{"formula": "capacitor at V = 0 (film: wurtzite Al₀.₆₇Sc₀.₃₃N (0001), both electrodes: TiN (111) with Ti termination)", "case": "8 cation planes thick, ordered alloy with zigzag chains of the rarer cation, at -1% biaxial strain, rock-salt TiN strained to fit the film, abrupt single-domain model, planes counted from the interface that the polarization points away from", "xc": "r2SCAN+rVV10", "remark": "not checked against measurements; the electrode is strained by up to 6.5%", "out-of-plane polar cation-anion offset in cation plane 7 [Å]": 0.56, "out-of-plane polar cation-anion offset in cation plane 8 [Å]": 0.60}
{"formula": "shorted MIM capacitor with a wurtzite Al₀.₆₇Sc₀.₃₃N(0001) dielectric and Al(111) electrodes", "case": "8 cation planes thick, ordered alloy with zigzag chains of the rarer cation, fcc Al strained to fit the film, abrupt single-domain model, with 1/3 O added for each outermost cation at its top interface, polarized toward the top interface, planes counted from the interface that the polarization points away from", "xc": "r2SCAN+rVV10", "remark": "not checked against measurements; an electrode reconstructed", "out-of-plane polar cation-anion offset in cation plane 7 [Å]": 0.49, "out-of-plane polar cation-anion offset in cation plane 8 [Å]": 0.51}
{"formula": "tetragonal PbTiO₃(001) film (space group P4mm) between two short-circuited SrO-terminated SrRuO₃(001) electrodes", "case": "21 cation planes thick, ending in TiO2, cubic perovskite SrRuO3 strained to fit the film, abrupt single-domain model, planes counted from the interface that the polarization points away from", "xc": "r2SCAN+rVV10", "remark": "not checked against measurements", "out-of-plane polar cation-anion offset in cation plane 7 [Å]": 0.19, "out-of-plane polar cation-anion offset in cation plane 8 [Å]": 0.23, "out-of-plane polar cation-anion offset in cation plane 9 [Å]": 0.19, "out-of-plane polar cation-anion offset in cation plane 10 [Å]": 0.23, "out-of-plane polar cation-anion offset in cation plane 11 [Å]": 0.19, "out-of-plane polar cation-anion offset in cation plane 12 [Å]": 0.23}
{"formula": "shorted MIM capacitor with a wurtzite AlN(0001) dielectric and Al(111) electrodes", "case": "8 cation planes thick, fcc Al strained to fit the film, abrupt single-domain model, polarized from bottom to top, with one N moved from the film's outermost layer into the electrode at the top interface, one per 58 Å², neutral cell, planes counted from the interface that the polarization points away from", "xc": "r2SCAN+rVV10", "remark": "not checked against measurements; an electrode reconstructed", "out-of-plane polar cation-anion offset in cation plane 7 [Å]": 0.59, "out-of-plane polar cation-anion offset in cation plane 8 [Å]": 0.65}
{"formula": "polar tetragonal (P4mm) BaTiO₃(001) slab between the (001) faces of two short-circuited gold electrodes", "case": "17 cation planes thick, ending in TiO2, fcc Au strained to fit the film, abrupt single-domain model, planes counted from the interface that the polarization points away from", "xc": "r2SCAN+rVV10", "remark": "not checked against measurements", "out-of-plane polar cation-anion offset in cation plane 7 [Å]": 0.10, "out-of-plane polar cation-anion offset in cation plane 8 [Å]": 0.08, "out-of-plane polar cation-anion offset in cation plane 9 [Å]": 0.09, "out-of-plane polar cation-anion offset in cation plane 10 [Å]": 0.07, "out-of-plane polar cation-anion offset in cation plane 11 [Å]": 0.07, "out-of-plane polar cation-anion offset in cation plane 12 [Å]": 0.04}
{"formula": "a shorted capacitor of tetragonal (P4mm) BaTiO3 (001) between MoO2-ended SrMoO3(001) electrodes", "case": "17 cation planes thick, ending in BaO, cubic perovskite SrMoO3 strained to fit the film, abrupt single-domain model, planes counted from the interface that the polarization points away from", "xc": "r2SCAN+rVV10", "remark": "not checked against measurements", "out-of-plane polar cation-anion offset in cation plane 7 [Å]": 0.08, "out-of-plane polar cation-anion offset in cation plane 8 [Å]": 0.10, "out-of-plane polar cation-anion offset in cation plane 9 [Å]": 0.08, "out-of-plane polar cation-anion offset in cation plane 10 [Å]": 0.10, "out-of-plane polar cation-anion offset in cation plane 11 [Å]": 0.08, "out-of-plane polar cation-anion offset in cation plane 12 [Å]": 0.09}
{"formula": "capacitor at V = 0 (film: wurtzite Ga₀.₆₇Sc₀.₃₃N (0001), both electrodes: NbN (111) with N termination)", "case": "film thickness: 8 cation planes, alloy order: zigzag minority-cation chains, electrodes: rock-salt NbN strained to the film, interfaces: abrupt, single domain, plane order: tail to head of P", "xc": "r2SCAN+rVV10", "remark": "not checked against measurements; the electrode is strained by up to 6.2%; an electrode reconstructed", "out-of-plane polar cation-anion offset in cation plane 7 [Å]": 0.56, "out-of-plane polar cation-anion offset in cation plane 8 [Å]": 0.57}
{"formula": "capacitor at V = 0 (film: wurtzite Al₀.₆₇Sc₀.₃₃N (0001), both electrodes: HfN (111) with N termination)", "case": "film thickness: 8 cation planes, alloy order: zigzag minority-cation chains, electrodes: rock-salt HfN strained to the film, interfaces: abrupt, single domain, plane order: tail to head of P", "xc": "r2SCAN+rVV10", "remark": "not checked against measurements; an electrode reconstructed", "out-of-plane polar cation-anion offset in cation plane 7 [Å]": 0.46, "out-of-plane polar cation-anion offset in cation plane 8 [Å]": 0.47}
{"formula": "metal–ferroelectric–metal stack (P4mm KNbO₃ (001) film, CoAl (001) electrodes with Co termination, short-circuited)", "case": "monodomain ferroelectric of 17 cation planes with KO terminations, CsCl-type CoAl epitaxially strained to it, atomically sharp interfaces, planes counted from the interface with negative bound polarization charge", "xc": "r2SCAN+rVV10", "remark": "not checked against measurements", "out-of-plane polar cation-anion offset in cation plane 7 [Å]": 0.06, "out-of-plane polar cation-anion offset in cation plane 8 [Å]": 0.11, "out-of-plane polar cation-anion offset in cation plane 9 [Å]": 0.06, "out-of-plane polar cation-anion offset in cation plane 10 [Å]": 0.11, "out-of-plane polar cation-anion offset in cation plane 11 [Å]": 0.06, "out-of-plane polar cation-anion offset in cation plane 12 [Å]": 0.11}
{"formula": "tetragonal PbZr₀.₅Ti₀.₅O₃(001) film (space group P4mm) between two short-circuited IrO₂-terminated SrIrO₃(001) electrodes", "case": "17 cation planes thick, ending in PbO, ordered alloy, cubic perovskite SrIrO3 strained to fit the film, abrupt single-domain model, planes counted from the interface that the polarization points away from", "xc": "r2SCAN+rVV10", "remark": "not checked against measurements", "out-of-plane polar cation-anion offset in cation plane 7 [Å]": 0.43, "out-of-plane polar cation-anion offset in cation plane 8 [Å]": 0.32, "out-of-plane polar cation-anion offset in cation plane 9 [Å]": 0.42, "out-of-plane polar cation-anion offset in cation plane 10 [Å]": 0.32, "out-of-plane polar cation-anion offset in cation plane 11 [Å]": 0.43, "out-of-plane polar cation-anion offset in cation plane 12 [Å]": 0.32}
{"formula": "shorted FeCAP made of (001)-oriented Pca21 Hf₀.₅Zr₀.₅O₂ and Mo(110) electrodes", "case": "8 cation planes thick, ordered alloy, bcc Mo strained to fit the film, abrupt single-domain model, polarization counted from cubic fluorite, with Ta in place of all the outermost cations and 1/2 O added for each outermost cation at its top interface, polarized away from the top interface, planes counted from the interface that the polarization points away from", "xc": "r2SCAN+rVV10", "remark": "not checked against measurements", "out-of-plane polar cation-anion offset in cation plane 7 [Å]": 0.27}
{"formula": "capacitor stack at 0 V (film: wurtzite AlN (0001), both electrodes: Ti (0001))", "case": "8 cation planes thick, hcp Ti strained to fit the film, single domain, planes counted from the interface that the polarization points away from", "xc": "r2SCAN+rVV10", "remark": "not checked against measurements; the electrode is strained by up to 5.9%; an interface reacted", "out-of-plane polar cation-anion offset in cation plane 7 [Å]": 0.62, "out-of-plane polar cation-anion offset in cation plane 8 [Å]": -3.33}
{"formula": "polar tetragonal (P4mm) PbTiO₃(001) slab between the (001) faces of two short-circuited iridium electrodes", "case": "17 cation planes thick, ending in TiO2, fcc Ir strained to fit the film, abrupt single-domain model, planes counted from the interface that the polarization points away from", "xc": "r2SCAN+rVV10", "remark": "not checked against measurements", "out-of-plane polar cation-anion offset in cation plane 7 [Å]": 0.28, "out-of-plane polar cation-anion offset in cation plane 8 [Å]": 0.37, "out-of-plane polar cation-anion offset in cation plane 9 [Å]": 0.28, "out-of-plane polar cation-anion offset in cation plane 10 [Å]": 0.37, "out-of-plane polar cation-anion offset in cation plane 11 [Å]": 0.28, "out-of-plane polar cation-anion offset in cation plane 12 [Å]": 0.37}
{"formula": "a shorted capacitor of tetragonal (P4mm) PbTiO3 (001) between Ni-ended NiAl(001) electrodes", "case": "17 cation planes thick, ending in TiO2, CsCl-type NiAl strained to fit the film, abrupt single-domain model, planes counted from the interface that the polarization points away from", "xc": "r2SCAN+rVV10", "remark": "not checked against measurements", "out-of-plane polar cation-anion offset in cation plane 7 [Å]": 0.26, "out-of-plane polar cation-anion offset in cation plane 8 [Å]": 0.34, "out-of-plane polar cation-anion offset in cation plane 9 [Å]": 0.26, "out-of-plane polar cation-anion offset in cation plane 10 [Å]": 0.34, "out-of-plane polar cation-anion offset in cation plane 11 [Å]": 0.26, "out-of-plane polar cation-anion offset in cation plane 12 [Å]": 0.33}
{"formula": "polar tetragonal (P4mm) BaTiO₃(001) slab between the (001) faces of two short-circuited silver electrodes", "case": "17 cation planes thick, ending in BaO, fcc Ag strained to fit the film, abrupt single-domain model, planes counted from the interface that the polarization points away from", "xc": "r2SCAN+rVV10", "remark": "not checked against measurements", "out-of-plane polar cation-anion offset in cation plane 7 [Å]": 0.07, "out-of-plane polar cation-anion offset in cation plane 8 [Å]": 0.09, "out-of-plane polar cation-anion offset in cation plane 9 [Å]": 0.07, "out-of-plane polar cation-anion offset in cation plane 10 [Å]": 0.09, "out-of-plane polar cation-anion offset in cation plane 11 [Å]": 0.07, "out-of-plane polar cation-anion offset in cation plane 12 [Å]": 0.09}
{"formula": "capacitor at V = 0 (film: wurtzite AlN (0001), both electrodes: CoSi₂ (001) with Co termination)", "case": "8 cation planes thick, fluorite-type CoSi2 strained to fit the film, abrupt single-domain model, planes counted from the interface that the polarization points away from", "xc": "r2SCAN+rVV10", "remark": "not checked against measurements; an electrode reconstructed", "out-of-plane polar cation-anion offset in cation plane 7 [Å]": 0.57, "out-of-plane polar cation-anion offset in cation plane 8 [Å]": 0.60}